First-principles data

the transition state of the gas-phase reaction Hf(CH3O)(MeCp)2(CH3) + HOSiH2OSiH2OH → Hf(OSiH2OSiH2OH)(CH3O)(MeCp)2 + CH4, singlet path; path: direct proton transfer from the second OH; second reactant: a molecular model of a pair of neighbouring silanols; surface modeled: silica
functional: ωB97X-D3(BJ)
Hf-O distance (forming bond): 4.07 Å
Hf-O Mayer bond order (forming bond): 0.03
H-C distance (forming bond): 1.56 Å
H-C Mayer bond order (forming bond): 0.27
H-O distance (forming bond): 2.84 Å
H-O Mayer bond order (forming bond): 0.00